First-principles data

We ran r2SCAN+rVV10 on rev-vdW-DF2 geometries on an ordered monolayer of the phosphonic acid C12H27O3P (R-PO(OH)2 → RPO3H* + ½ H2, R = dodecyl) on bare CoSi2(111), ending in a Si-Co-Si trilayer (3.28 molecules per nm², 2 per cell) (remark: this kind of calculation missed its lab check; such changes were mostly too negative) and found that its change in work function on coating is -1.25 eV. When the (110) facet of aluminum antimonide (AlSb) [F-43m] (19.7 Å slab, relaxed in the 1×1 cell, cut between atomic planes 2.18 Å apart, with Al and Sb outermost on both sides) is calculated with r2SCAN meta-GGA (remark: may be a surface state), the depth of the highest filled level below the vacuum level is 5.08 eV.